DFT results

According to PBE, HfWC2 (R-3m) has a lattice constant a of 3.174 Å, a lattice constant c of 15.60 Å, a density of 14.14 g/cm³, a mean distance to the nearest neighbour of 2.229 Å, a shortest distance from C to its first shell of neighbours of 2.210 Å and a longest distance from C to its first shell of neighbours of 2.286 Å.